crystal, space group, system, method, remark, result
a-In-Zn-O (cation ratio In:Zn = 1:1), -, "O atom (neighbours Zn at 1.94 Å (which has 4 O), Zn at 1.98 Å (5 O), In at 2.11 Å (5 O), In at 2.21 Å (6 O)), quenched sample no. 6, free of defects", HSE06 ΔSCF on r2SCAN geometries, not checked against measurements; a learned potential made the glass, core-level O 1s binding-energy shift (relative to its element's mean in the defect-free film) 0.24 eV
bare rutile TiO2(110), -, "O atom (in ClMoO2; bonded to Mo, and to Ti of the surface) of reacted MoO2Cl2 (split into ClMoO2 (on O and Ti) and Cl (on Ti)), coverage 0.87 per nm²", PBEsol ΔSCF on r2SCAN+rVV10 geometries, not checked against measurements; other products may be lower, core-level O 1s binding-energy shift (relative to O bonded to Mo in gaseous MoO2Cl2) -1.51 eV
a-In-Zn-O (cation ratio In:Zn = 2:1), -, "O atom (of a hydroxyl; neighbours Zn at 2.09 Å (which has 3 O), In at 2.33 Å (6 O), In at 2.35 Å (6 O); H at 0.982 Å; 0.98 Å from the defect) at interstitial H (charge -1; as a hydroxyl; nearest metals Zn at 2.4 Å, Zn at 2.6 Å, In at 2.7 Å, In at 2.8 Å and In at 2.8 Å)", LAK ΔSCF on r2SCAN geometries, "a learned potential made the glass; it may ionize in a larger cell; metals trap two of the electrons, and in HSE06 such forms are almost never as stable as charge +1; without the cell's charged background, about 0.2 eV higher per unit of positive charge", core-level O 1s binding-energy shift (relative to its element's mean in the defect-free film) 1.68 eV
amorphous indium gallium zinc oxide with an atomic ratio of In:Ga:Zn = 10:1:1, -, hydroxyl's O at an O vacancy holding two H (charge +2), HSE06 ΔSCF on r2SCAN geometries, "a learned potential made the glass; without the cell's charged background, about 0.2 eV higher per unit of positive charge; some sites include a lasting rearrangement of the glass", "core-level O 1s binding-energy shift (relative to its element's mean in the defect-free film, mean over 7 sites) 1.56 eV; core-level O 1s binding-energy shift (relative to its element's mean in the defect-free film, lowest of 7 sites) 1.16 eV; core-level O 1s binding-energy shift (relative to its element's mean in the defect-free film, highest of 7 sites) 1.82 eV"
rutile germanium oxide, -, "Ga-Sb pair (GaGe–SbGe), charge 0, atom: O with 1 Ge at 1.87 Å, 1 Sb at 1.93 Å and 1 Ga at 1.96 Å, 1.9 Å from the defect", HSE06 ΔSCF on r2SCAN geometries, such values missed their lab check, core-level O 1s binding-energy shift (relative to the perfect crystal) -0.03 eV
amorphous indium gallium zinc oxide with an atomic ratio of In:Ga:Zn = 5:1:3, -, "O atom (neighbours Zn at 1.92 Å (which has 4 O), Zn at 1.97 Å (4 O), Zn at 2.00 Å (4 O), In at 2.32 Å (6 O)), quenched sample no. 5, free of defects", HSE06 ΔSCF on r2SCAN geometries, not checked against measurements; a learned potential made the glass, core-level O 1s binding-energy shift (relative to its element's mean in the defect-free film) -0.08 eV
monoclinic ZrO2, P21/c, "Al on Zr's site next to Ta on Zr's site, charge 0, atom: O with 1 Al at 2.02 Å, 1 Ta at 2.05 Å and 1 Zr at 2.15 Å, 2.0 Å from the defect", r2SCAN ΔSCF, such values missed their lab check, core-level O 1s binding-energy shift (relative to the same site in the perfect crystal) 0.07 eV; core-level O 1s binding-energy shift (relative to the mean over O's sites in the perfect crystal) -0.15 eV; initial-state part of the O 1s shift (relative to the same site in the perfect crystal) 0.08 eV; final-state (screening) part of the O 1s shift (relative to the same site in the perfect crystal) -0.01 eV
amorphous indium gallium zinc oxide with an atomic ratio of In:Ga:Zn = 2:1:3, -, "O atom (of a hydroxyl; neighbours Ga at 1.89 Å (which has 5 O), Zn at 1.95 Å (4 O); H at 0.985 Å; 0.99 Å from the defect) at interstitial H (charge -1; as a hydroxyl; nearest metals Zn at 2.4 Å, Zn at 2.5 Å, Ga at 2.5 Å, In at 2.8 Å and Ga at 3.0 Å)", HSE06 ΔSCF on r2SCAN geometries, "a learned potential made the glass; metals trap two of the electrons, and in HSE06 such forms are almost never as stable as charge +1; includes a lasting rearrangement of the glass; without the cell's charged background, about 0.2 eV higher per unit of positive charge", core-level O 1s binding-energy shift (relative to its element's mean in the defect-free film) 0.95 eV